crystal & space group & theory & remark & energy of formation [eV per atom] \\
\hline
Hg2Be5S7 & I-4m2 & PBEsol & - & -0.79 \\
tetragonal LiHg$_{2}$TlSe$_{4}$ & I$\bar{4}$2m & LDA & - & -0.41 \\
monoclinic HfSnS$_{2}$Se$_{2}$ & P2/m & LDA & doubtful: it includes the strain energy of another functional's geometry & -0.91 \\
Ge5Si5C4 & R3m & rMS-RPBEl & doubtful: it includes the strain energy of another functional's geometry & 0.49 \\
orthorhombic RhAsS & Pmn2$_{1}$ & PBEsol & - & -0.67 \\
rhombohedral Li$_{2}$CaAg$_{2}$P$_{2}$ & R$\bar{3}$m & WC & doubtful: it includes the strain energy of another functional's geometry & -0.65 \\
monoclinic CaSnCl$_{4}$ & C2/m & r²SCAN-L & doubtful: it includes the strain energy of another functional's geometry & -1.83 \\
monoclinic La$_{4}$Li$_{4}$SiGe$_{3}$ & C2 & HSE06 & - & -0.52 \\